DFT results

DD-PBE0 on HSE06 geometries gives a substitutional Mn impurity in Si (charge 0, spin 3/2, about C3v symmetry, nucleus: Si with 4 Si at 2.35 to 2.37 Å, 3.84 Å from the atom with the most spin, mean of 6 alike) (remark: may be spin-contaminated; the isotropic part lacks core polarization) a ²⁹Si isotropic hyperfine coupling constant of -3.72 MHz and a ²⁹Si anisotropic HFCC A$_{aniso}$ (A∥ = A$_{iso}$ + 2A_aniso) of 0.31 MHz.